Na$_{2}$KRbSe$_{2}$ [P4mm, tetragonal] / TM (remark: doubtful) / reciprocal of the direction-averaged inverse hole effective mass 1.266 m0
BiCdInBr$_{5}$Cl [P1, triclinic] / r2SCAN+SOC / reciprocal of the direction-averaged inverse hole effective mass 0.703 m0 / ΔE$_{mix}$ vs. P312 InCdBiCl$_{6}$ and P312 InCdBiBr$_{6}$ 0.024 meV per atom
Ca6SnS8 [Fm-3m] / MS-B86bl / reciprocal of the direction-averaged inverse hole effective mass 0.641 m0
Zn$_{2}$Au$_{2}$Cs$_{2}$TeSe$_{3}$ [Cm, monoclinic] / r2SCAN+D4 / reciprocal of the direction-averaged inverse hole effective mass 0.672 m0 / ΔE$_{mix}$ vs. Cmme CsAuZnSe$_{2}$ and Cmme CsAuZnTe$_{2}$ 4.916 meV per atom
Ca$_{3}$GeF$_{2}$ [Cmcm, orthorhombic] / PBEsol / reciprocal of the direction-averaged inverse hole effective mass 0.336 m0 / G$_{Hill}$ 25.95 GPa / Young's modulus (Voigt–Reuss–Hill average) 65.35 GPa / Poisson's ratio ν$_{H}$ in the Hill approximation 0.259 / polycrystalline longitudinal sound velocity 5.131 km s⁻¹
BaSrI2Cl2 [R3m] / r2SCAN / reciprocal of the direction-averaged inverse hole effective mass 1.131 m0 / frequency of the highest optical mode at Γ in the computed cell 149.6 cm-1
Rb$_{2}$P$_{3}$N$_{3}$ [Fmmm, orthorhombic] / PBEsol (remark: doubtful: the gap is so narrow that the bands may be inverted) / reciprocal of the direction-averaged inverse hole effective mass 0.353 m0
Na$_{3}$TeO$_{3}$F$_{3}$ [R3, rhombohedral] / PBEsol (remark: doubtful) / reciprocal of the direction-averaged inverse hole effective mass 5.681 m0